Simulation summary

compound, space group, case, functional, remark, result
InAlTe3, Cc, -, "r²SCAN+rVV10 with independent particles and HSE06's gap, where absorption reaches 1 per μm", "by direct transitions alone, 0.33 eV above the indirect gap", absorption onset (α = 1 μm⁻¹) 1.94 eV
La3GaSe6, Cmc2_1, -, DD-r²SCANH with spin-orbit coupling, -, calculated band gap 2.9 eV
Zn2Sn2SbAs3, C2, "temperature: 300, mass of: Zn, mass: 9.0", "Boltzmann equation in r²SCAN+rVV10, with Zn's mass set to 9", -, "wave-like tunneling fraction of the lattice thermal conductivity at 300 K from the Boltzmann transport equation in r2SCAN with the mass of one element altered 0.31 %; relative weight of four-phonon processes in the scattering of heat-conducting phonons at 300 K after changing the mass of one atomic species (r2SCAN Boltzmann transport) 9.4 %; Λ50 at 300 K (phonon BTE, r2SCAN, mass of one element changed) 259.8 nm; BTE-calculated LTC along the a axis at 300 K using r2SCAN with one element assigned a different mass 15.23 W m-1 K-1; κl,b (300 K, BTE, r2SCAN, mass substitution on one element) 14.27 W m-1 K-1; κL along c at 300 K (r2SCAN BTE, mass of one atomic species changed) 16.04 W m-1 K-1"
Ca3UN4, I4/mmm, "gap: own, wavelength: 532, pitch: 239, height: 266", "r²SCAN, with independent particles", -, film n at 532 nm 3.72; extinction coefficient κ of the film at a wavelength of 532 nm 0.51
YHfN2, R-3m, -, "the Boltzmann equation for a metal (on r²SCAN's electron-phonon coupling, with PBEsol's spin-orbit correction)", -, "electron λ_mfp (300 K, r2SCAN, any SOC correction applied) 9.8 nm; ρph(300 K) 12.51 μΩ·cm; electrical resistivity of a square nanowire 8 nm wide at 300 K (r2SCAN, with any SOC correction) 26.6 μΩ·cm; electron transport relaxation time τtr at 300 K (Drude model, r2SCAN, incl. any SOC correction) 9.5 fs; resistivity anisotropy ρ_max/ρ_min (r2SCAN, with any spin-orbit correction) 1.14; electrical resistivity due to phonon scattering at 300 K in the direction of highest conductivity (r²SCAN plus any spin-orbit coupling correction) 11.50 μΩ·cm"
NiIrSi, F-43m, -, DFT (PBEsol), -, lowest principal resistivity ρ_min at 300 K (phonon scattering only) 4.50 μΩ·cm; ratio of the largest to the smallest principal resistivity 1.00; phonon-limited electrical resistivity at 77 K from the Ziman formula 0.74 μΩ·cm; temperature coefficient of resistivity (TCR) due to electron-phonon scattering at 300 K 0.370 % per K; Drude relaxation time at 300 K 23.8 fs; unscreened plasma energy ħω_p calculated with the PBEsol functional 6.75 eV
CaNdAlO4, I4mm, -, "derived from HSE06, and from the Bethe-Salpeter equation (on r²SCAN's bands, from G0W0's gap), with any spin-orbit correction", -, "excitation energy of the lowest optically active exciton, including any spin-orbit correction 5.67 eV"
NaSrAs, P-62m, -, r2SCAN meta-GGA, -, compression modulus 37 GPa